DFT results

When gallium mononitride (GaN) [P63/mmc, no. 194] is calculated with GFN1-xTB (tight binding), the energy relative to wurtzite is 430.1 meV per atom.